Calculated properties

| crystal | space group | case | method | average nearest-neighbor outward relaxation at the defect site [Å] | largest host-atom relaxation distance [Å] |
|---|---|---|---|---|---|
| Sn4Cu3Au | C2 | Va_Cu⁰ center (site 2 of 3), supercell of 32 atoms | DFT (LDA) | -0.071 | 0.158 |
| CoIrRu | P3m1 | Va_Ru⁰ center, supercell of 27 atoms | DFT (LDA) | -0.007 | 0.065 |
| ordered InP0.5As0.5 | P-4m2 | Va_In⁰ center, supercell of 32 atoms | DFT-PBEsol | -0.357 | 0.472 |
| Al5GaAsP5 | Pmm2 | P_Al⁰ center (next to 1 As and 3 P), supercell of 24 atoms | DFT-PBE | 0.029 | 0.055 |
| Al8Cu3Pt | C222 | Va_Cu⁰ center (site 2 of 3), supercell of 36 atoms | DFT-PBEsol | -0.048 | 0.065 |
| MoW5N6 | Pmm2 | Va_W⁰ center (site 3 of 3), supercell of 24 atoms | DFT-PBE | 0.056 | 0.129 |
| SnSeS | Imma | S_Se⁰ center, supercell of 24 atoms | DFT (r2SCAN) | -0.016 | 0.025 |
| ordered Mg0.5Zn0.5 | P63/mmc | Va_Mg⁰ center (6-fold site), supercell of 36 atoms | DFT-PBEsol | -0.170 | 0.174 |
| CrPAs | C2/m | P_As⁰ center, supercell of 36 atoms | DFT-PBEsol | -0.027 | 0.045 |
| Al2GaScO6 | R3 | Va_Al⁰ center (site 1 of 2), supercell of 40 atoms | DFT (r2SCAN) | 0.180 | 0.263 |
| Zn2Cd2S3Se | P3m1 | Va_S⁰ center (site 2 of 3), supercell of 32 atoms | DFT-PBEsol | -0.260 | 0.486 |
| GeSi5N8 | Pm | neutral N vacancy (site 1 of 8), 28-atom cell | DFT-PBE | -0.093 | 0.435 |
| antifluorite dirubidium telluride | Fm-3m | Va_Rb⁰ center, supercell of 24 atoms | DFT-PBEsol | 0.117 | 0.161 |
| FeCrO3 | R-3 | Va_Cr⁰ center, supercell of 40 atoms | DFT-PBE | 0.187 | 0.258 |
| TiHf2CN2 | I4/mmm | C_N⁰ center, supercell of 30 atoms | DFT-PBE | -0.018 | 0.054 |
| ordered Hf0.5Ti0.5O2 | Pc | Hf_Ti⁰ center, supercell of 24 atoms | DFT-PBEsol | 0.099 | 0.160 |
| Ga3In3PAs5 | Pmm2 | Va_As⁰ center (site 2 of 3), supercell of 24 atoms | DFT (r2SCAN) | -0.109 | 0.552 |
| Al2AsP | P3m1 | neutral Al vacancy (next to 1 As and 3 P), 32-atom cell | DFT (LDA) | -0.021 | 0.382 |
| Ti2PtNiSi2 | Pmn21 | neutral Pt-on-Ti antisite (11-fold site), 24-atom cell | DFT (r2SCAN) | 0.005 | 0.057 |
| SnHfSSe3 | P3m1 | Va_Se⁰ center (site 2 of 3), supercell of 24 atoms | r²SCAN+D3(BJ) | 0.015 | 0.606 |
| PbSiC2 | R3m | neutral Si-on-Pb antisite, under -1% of biaxial strain in the (0001) plane (on the ordered crystal's own axes), 28-atom cell | DFT-PBE | -0.280 | 0.320 |
| Zr2HfCN2 | P-3m1 | Va_C⁰ center, supercell of 24 atoms | DFT-PBEsol | 0.063 | 0.064 |
| melonite (nickel ditelluride) | - | Te_Ni⁰ center, supercell of 27 atoms | DFT-PBE | 0.301 | 0.301 |
| TiTa2C3 | I4/mmm | Va_Ta⁰ center, supercell of 30 atoms | DFT-PBEsol | 0.045 | 0.105 |
| ordered Ge0.1Si0.9 | R3m | Ge_Si⁰ center (site 7 of 9), supercell of 40 atoms | DFT-PBEsol | 0.031 | 0.038 |
| SnSiGeO6 | P1 | neutral O vacancy (site 5 of 6), 27-atom cell | DFT (r2SCAN) | -0.300 | 0.474 |
| MoNbN2 | P-6m2 | Va_Mo⁰ center, supercell of 36 atoms | DFT-PBE | 0.103 | 0.114 |
| Zn3Cd2S4Se | Cm | Va_S⁰ center (site 1 of 4), supercell of 30 atoms | DFT-PBE | -0.027 | 0.926 |
| ordered Sn0.2Si0.8 | Cm | Va_Si⁰ center (site 5 of 8), supercell of 30 atoms | DFT-PBEsol | -0.326 | 0.726 |
| V2NbTaO10 | Pm | Va_O⁰ center (site 8 of 8), supercell of 28 atoms | DFT-PBE | 0.333 | 0.358 |
| yttrium platinum bismuth | F-43m | Pt_Bi⁰ center, supercell of 24 atoms | DFT (LDA) | 0.073 | 0.118 |
| Cd2SSe | Pmn21 | neutral Se-on-S antisite, 32-atom cell | DFT (LDA) | 0.086 | 0.090 |